DFT results

formula	space group	case	method	remark	result
Ru	P6₃/mmc, #194	random distribution of Mo on the Ru sublattice, concentration of 12.0 per 100 host sites	DFT (PBEsol)	-	typical nearest-neighbour Mo–Mo separation 2.72 Å; typical nearest-neighbor distance from Mo to Ru 2.62 Å; typical nearest-neighbour Ru–Ru separation 2.62 Å
the reaction Ir(acac)(CO)2* → Ir(CO)2* + acac* on Ir(211) precovered with 6.6 CH3 per nm²	-	1.82 nm² cell, acac: acetylacetonate	r²SCAN+rVV10//rev-vdW-DF2	the same calculation in rev-vdW-DF2 missed its lab check on clean surfaces' barriers	barrier height from the adsorbed reactant to the transition state 0.32 eV; TS energy vs. gas-phase reactant -1.87 eV; TS energy shift, covered minus clean surface, gas-referenced 3.12 eV
aqueous-phase Si–O bond cleavage of Si(NH₂)(OH)₂–OSiH₃ (silicon oxynitride cluster) involving two HF	-	explicit solvation by 3 extra waters, 1 molar etchant in preassociated form, associative channel	LC-ωPBE-D3(BJ)/SMD//B3LYP-D4	this method missed its lab check	Gibbs free energy of the third intermediate (adduct) relative to the separated reactants at 25 °C -19.9 kJ/mol; ΔG_TS4 relative to the sum of the isolated reactants (Si-O scission, T = 25 °C) -8.5 kJ/mol; Gibbs free energy of the product complex relative to the separated reactants at 25 °C -49.7 kJ/mol
Rh/Au(100) (single adatom)	-	-	transition-state theory on r²SCAN+rVV10	this method missed its lab check on barriers; the adatom is metastable, as it's lower once it enters or rearranges the surface; functionals disagree on its spin	hopping rate per path in the easiest direction at 25 °C 6.6e-07 s⁻¹; hopping rate per path in the easiest direction at 100 °C 0.0038 s⁻¹; hopping rate per path in the easiest direction at 250 °C 75 s⁻¹; hopping rate per path in the easiest direction at 400 °C 18000 s⁻¹